crystal & system & theory & remark & core-level C 1s binding-energy shift (relative to C bonded to 2 H, N and C in gaseous Hf(NEt2)4) [eV] & initial-state part of the C 1s shift (relative to C bonded to 2 H, N and C in gaseous Hf(NEt2)4) [eV] & final-state (screening) part of the C 1s shift (relative to C bonded to 2 H, N and C in gaseous Hf(NEt2)4) [eV] \\
\hline
α-cristobalite SiO2(101) with 4.9 single silanols per nm² & C atom (in C10H26HfN3; bonded to 2 H, N and C; one of 5 alike) of the adsorbed product of the step O-Hf(NEt2)3* → O-Hf(NHEt)(NEt2)2* + CH2=CH2 (earlier: Hf(NEt2)4 binds at O-H and loses NEt2 as HNEt2), coverage 0.61 per nm² & r²SCAN ΔSCF on r²SCAN+rVV10 geometries & not checked against measurements; the product may have lower forms & 0.14 & 0.52 & -0.38 \\